Compound & Space group & Case & Functional & Remark & Highest optical phonon frequency at Γ [cm⁻¹] & measured \\
\hline
CsLiPtF6 & P312, no. 149 & - & r²SCAN & without LO-TO splitting & 589 & - \\
In5GaP5As & P3m1, no. 156 & +1% biaxial strain in the (11-20) plane & PET-OMat-S (machine-learned potential) & without LO-TO splitting & 332 & - \\
ordered LiIn0.5Ga0.5Se2 & I-4, no. 82 & - & HSE06 & without LO-TO splitting & 346 & - \\
MnFe2Si & Fm-3m, no. 225 & +1.2% shear strain between [110] and [001] & MACE-MPA-0 (machine-learned potential) & without LO-TO splitting & 308 & - \\
KPdO6Br & P312, no. 149 & - & SevenNet-0+D3(BJ) (machine-learned potential) & without LO-TO splitting & 624 & - \\
LaYPt2B2N2 & P4mm, no. 99 & - & PET-OMat-S (machine-learned potential) & without LO-TO splitting & 1097 & - \\
Mg3Zn3S4Te2 & P3m1, no. 156 & - & r²SCAN & without LO-TO splitting & 403 & - \\
Ta5V & Cmmm, no. 65 & - & r²SCAN & without LO-TO splitting & 222 & - \\
SrMgZnAl2 & I-4m2 & - & MACE-MPA-0 (machine-learned potential) & without LO-TO splitting & 293 & - \\
TiV2TaC4 & R3m, no. 160 & - & PBEsol & without LO-TO splitting & 729 & - \\
Ge2BiSbSe5 & Cm, no. 8 & - & PET-MAD-S 1.6 (machine-learned potential) & without LO-TO splitting & 204 & - \\
In2Ge2ScGaS6 & C2, no. 5 & - & PET-MAD-S 1.6 (machine-learned potential) & without LO-TO splitting & 287 & - \\
BaCdCu & P-6m2, no. 187 & - & vdW-DF2 & without LO-TO splitting & 110 & - \\
NbWSe4 & P2/m, no. 10 & on the lattice of NbWS4 & rVV10 & without LO-TO splitting & 308 & - \\
CaLiP & P63/mmc & - & PBEsol & without LO-TO splitting & 469 & - \\
ZrPt2S2Te4 & P3m1, no. 156 & +2.25% biaxial strain in the (0001) plane & rVV10 & without LO-TO splitting & 263 & - \\
Ag2CdSnS4 & Pm, no. 6 & +1.5% uniaxial strain along [100] & PBEsol & without LO-TO splitting & 338 & - \\
Pb2MnI6 & P-31m, no. 162 & - & r2SCAN+rVV10 & doubtful; without LO-TO splitting & 139 & - \\
Al6As5Sb & C222, no. 21 & at 1 GPa & PBEsol & without LO-TO splitting & 380 & - \\
ordered SnS0.25Se0.25Te0.5 & R3m, no. 160 & +1.2% biaxial strain in the (11-20) plane & PET-OMat-S (machine-learned potential) & without LO-TO splitting & 191 & - \\
HgPb3Se3Te & R3m, no. 160 & at 8 GPa & PBEsol & without LO-TO splitting & 162 & - \\
beta-HgI2 & - & at 1 GPa & rVV10 & without LO-TO splitting & 172 & HgI2 (red, P42/nmc) at ambient pressure: highest zone-centre phonon = 144 cm⁻¹ (single crystal, B1g mode; some weaker modes not observed, Raman) \\
Ca4GeP & P4/mmm, no. 123 & - & PBEsol & without LO-TO splitting & 226 & - \\
SnFe3Ge2 & P6/mmm, no. 191 & -1% uniaxial strain along [11-20] & PBEsol & without LO-TO splitting & 314 & - \\
MnCoAl & P4/nmm & - & MACE-MPA-0 (machine-learned potential) & without LO-TO splitting & 306 & - \\
L10 VIr & P4/mmm & - & PBEsol & without LO-TO splitting & 247 & - \\
Hf2ZrSnSe8 & P3m1, no. 156 & +1.2% shear strain between [11-20] and [0001] & PET-OMat-S+D3(BJ) (machine-learned potential) & without LO-TO splitting & 263 & - \\
HfTiVN3 & P3m1, no. 156 & -1.6% biaxial strain in the (0001) plane & r²SCAN & without LO-TO splitting & 590 & - \\
LiPdP & F-43m, no. 216 & - & HSE06 & without LO-TO splitting & 424 & - \\
Ga2Al2As3Sb & C2 & -1% biaxial strain in the (001) plane & HSE06 & without LO-TO splitting & 363 & - \\
K2TeS2 & Cmc2_1, no. 36 & - & r²SCAN & without LO-TO splitting & 339 & - \\
Ga4AlAs3N2 & C2, no. 5 & at 16 GPa & r²SCAN & without LO-TO splitting & 713 & - \\